Calculated properties

[DLPNO-CCSD(T)/CBS//B3LYP-D4 plus ωB97M-V/SMD solvation] aqueous-phase H2O2 oxidation of the SiF3-SiH2SiH3 cluster model of Si at its Si-Si bond, 3 additional explicit water molecules, 1 M etchant, stepwise oxidation (remark: this method missed its lab check; in ωB97M-V/SMD it lies below a neighboring minimum, so is no barrier from that side): relative free energy of the second transition structure (H transfer) at 25 °C, with the sum of the isolated reactants set to zero = 41.3 kJ/mol